{"formula": "InGa5PSb5", "sg": "Pmm2", "xc": "r2SCAN", "atomic volume [A^3/atom]": 28}
{"formula": "tetragonal Al3MoTi4", "sg": "I4/mmm, no. 139", "xc": "r2SCAN", "atomic volume [A^3/atom]": 16}